When Ca2AuO2Cl in R-3m (-1% biaxial strain in the (0001) plane) is calculated with DFT-PBEsol (remark: doubtful), the hole effective mass (harmonic mean over directions) is 7.083 m0. We ran r²SCAN-L on rhombohedral TiNbMo2O6 in R3 (at the lattice parameters of TiVMo2O6) and found that its net spin moment is 0.29 μB per atom. When Fe3CoPtNi7 in Pmmm (-1% biaxial strain in the (001) plane) is calculated with EAM (force field), the average volume per atom is 11.2 Å^3/atom. When CO2 in Pbcn (at 4.5 GPa) is calculated with GW (G0W0@HSE06), the computed VBM–CBM gap is 10.86 eV. We ran SCAN on tetragonal LaCoPdSb2 in P4/nmm and found that its computed VBM–CBM gap is 0.00 eV. We ran DFT-r2SCAN on orthorhombic PtPdCdIn in Pmmm (remark: doubtful) and found that its mean Fermi speed is 8.289 10⁵ m/s. We ran CAM-B3LYP on tetragonal CrHfF6 in I4/mmm and found that its largest on-site spin moment is 3.738 μB. When CrVO4-type PVO4 in Cmcm (collinear uudd ordering) is calculated with DFT-PBEsol, the mean distance to the closest neighbouring atom is 1.607 angstrom. We ran DFT-r2SCAN on tetragonal Ta3Ni4 in I4/mmm (uniaxial [100] strain of -1%) and found that its unit cell dimension c is 19.44 angstrom, its calculated density is 13.49 g cm⁻³, its mean distance to the closest neighbouring atom is 2.575 angstrom, its min. Ta–1NN distance is 2.575 angstrom, its d_max from Ta to its first coordination shell is 3.163 angstrom and its mean transverse normal strain is 0.393 %. We ran DFT-r2SCAN on tetragonal ordered TiSi0.5Ge0.5O4 in I-4m2 (at the lattice parameters of Zr2SiGeO8) (remark: doubtful) and found that its conduction-band effective mass is 4.27 m0. When trigonal ordered RePtSe2.5Te1.5 in P3m1 is calculated with r²SCAN+SOC, the net spin moment is 0.33 μB per atom. We ran SevenNet-0 (machine-learned potential) on orthorhombic Ba4NiTaO8 in Cmmm and found that its lowest zone-centre optic mode frequency (negative when imaginary) is 74.62 cm-1.